Simulation summary

Task: estimate the HSE06 ΔSCF on r²SCAN geometries result for H_i-Mg_Ti in rutile (O2Ti) (charge -1, atom: Mg with 6 O at 2.02 to 2.07 Å, part of the defect) (remark: such values missed their lab check, which had only other elements; the frozen core may make Mg's shifts 10 to 20% too large).
Answer: Mg 2p core-level binding energy shift relative to substitutional Mg on the Ti site in charge state -2 0.06 eV

Task: estimate the r²SCAN ΔSCF result for H_i-Ga_Mg in rocksalt MgO (charge -2, atom: Mg with 1 H at 1.78 Å and 6 O at 2.13 to 2.24 Å, 1.8 Å from the defect) (remark: such values missed their lab check, which had only other elements; the frozen core may make Mg's shifts 10 to 20% too large).
Answer: Mg 2p XPS chemical shift relative to the defect-free host -0.67 eV, initial-state component of the magnesium 2p XPS chemical shift, referenced to the defect-free host -0.53 eV and screening contribution to the Mg 2p binding-energy shift with respect to the pristine crystal -0.14 eV

Task: estimate the PBEsol ΔSCF on r²SCAN geometries result for Mg_C-As_C in diamond (C) (charge +1, atom: Mg with 9 C at 1.84 to 2.11 Å and 1 As at 2.21 Å, part of the defect) (remark: such values missed their lab check, which had only other elements; one k-point can split like atoms by about 0.3 eV; the frozen core may make Mg's shifts 10 to 20% too large).
Answer: Mg 2p core-level binding energy shift relative to substitutional Mg on the C site in charge state -2 5.75 eV

Task: estimate the r²SCAN ΔSCF result for Hf on Ga's site next to Mg on Ga's site in beta-Ga2O3 [C2/m] (charge 0, on the Ga site with 6 O at 1.94 to 2.07 Å, atom: Mg with 6 O at 1.99 to 2.19 Å, part of the defect) (remark: such values missed their lab check, which had only other elements; the frozen core may make Mg's shifts 10 to 20% too large).
Answer: Mg 2p core-level binding energy shift relative to substitutional Mg on the Ga site in charge state -1 0.54 eV, initial-state term of ΔE_B(Mg 2p) (reference: Mg on the Ga site, defect charge -1) 0.55 eV and Mg 2p XPS shift due to final-state effects (referenced to magnesium substituting for gallium in the -1 charge state) -0.01 eV